| Crystal | Symmetry | System | measured | Theory | Remark | Formation energy per atom [eV/atom] |
|---|---|---|---|---|---|---|
| InSc3YN5 | Cmmm, no. 65 | - | - | revPBE | doubtful: it includes the strain energy of another functional's geometry | -1.42 |
| YZr2Ni3Al3 | Imm2 | - | - | LDA | doubtful: it includes the strain energy of another functional's geometry | -0.63 |
| SnHfS4 | Pc, no. 7 | - | - | PET-OMat-S (machine-learned potential) | - | -0.82 |
| RuNb | Cmmm, no. 65 | - | - | PBEsol | - | -0.06 |
| NbTiCrN3 | P-3m1, no. 164 | P-3m1-ordered, unlike-pair fraction 0% | - | PET-OMat-S (machine-learned potential) | - | -1.04 |
| In4Se3S | P3m1 | - | - | PBEsol+D3(BJ) | doubtful: it includes the strain energy of another functional's geometry | -0.46 |
| CuAuCs6O2 | P-6m2, no. 187 | - | - | r2SCAN | doubtful: it includes the strain energy of another functional's geometry | -0.68 |
| AlCoBa2F9 | P2_1, no. 4 | - | - | PBE+U | - | -3.71 |
| Sn4S2TeSe | Pm, no. 6 | - | - | SevenNet-l3i5 (machine-learned potential) | doubtful: it includes the strain energy of another functional's geometry | -0.37 |
| copper monobromide-IV | - | - | CuBr (zincblende, F-43m): formation enthalpy -105 kJ/mol (298 K) | PBE+D3(BJ) | - | -0.32 |
| Zr2SrBaO6 | P4/mmm, no. 123 | - | - | r2SCAN | doubtful: it includes the strain energy of another functional's geometry | -3.61 |
| Ti2SnPbO6 | P4/mmm, no. 123 | - | - | PBEsol | - | -2.36 |
| Zr4CN3 | Pmmm | - | - | MACE-MPA-0 (machine-learned potential) | - | -1.58 |
| GaInY2Se6 | P-6m2, no. 187 | - | - | LDA | - | -1.07 |
| Al2PSb | R-3m, no. 166 | - | - | rev-vdW-DF2 | doubtful: it includes the strain energy of another functional's geometry | -0.18 |
| TaBiSe4 | P-6m2, no. 187 | - | - | LDA | doubtful: it includes the strain energy of another functional's geometry | -0.32 |
| Ba4Y2ScInSe10 | Cm | - | - | r2SCAN | - | -2.08 |
| Ti8N5 | P-4m2, no. 115 | - | - | r2SCAN+rVV10 | doubtful: it includes the strain energy of another functional's geometry | -1.67 |
| MnCu2O4 | Imma, no. 74 | - | - | PBE+U | - | -1.21 |
| rock-salt HfC | Fm-3m | - | formation enthalpy -208 kJ/mol (fcc metal sublattice, 298 K) | LDA | doubtful: it includes the strain energy of another functional's geometry | -1.07 |
| CsCu4Se3 | P4/mmm | - | - | PBEsol | - | -0.37 |
| Pb3ZrHf2O9 | P4/mmm | - | - | SevenNet-0 (machine-learned potential) | - | -2.52 |
| In2PN | R3m, no. 160 | - | - | r2SCAN | - | -0.04 |
| NdV4Mn3O12 | C2/m | - | - | PBE+U | - | -2.53 |
| Fe6GeAs | R-3m | - | - | PET-OMat-S (machine-learned potential) | - | -0.07 |
| CuY2SnS6 | P-6m2 | - | - | PET-OMat-S (machine-learned potential) | - | -1.02 |
| TaYCaBaO6 | F-43m, no. 216 | - | - | MACE-MPA-0 (machine-learned potential) | - | -3.22 |
| RuTeSe | Pmn2_1, no. 31 | - | - | r2SCAN | - | -0.44 |
| tetragonal barium metatitanate | - | - | formation enthalpy -394.8 kcal/mol | PBE | doubtful: it includes the strain energy of another functional's geometry | -3.09 |
| In3Se2S | - | nanosheet | - | PBE | - | -0.52 |
| TiPbCu2O4 | I-4m2, no. 119 | - | - | MACE-MPA-0 (machine-learned potential) | - | -1.38 |
| SiSSe | P3m1, no. 156 | - | - | PET-OMat-S+D3(BJ) (machine-learned potential) | - | -0.51 |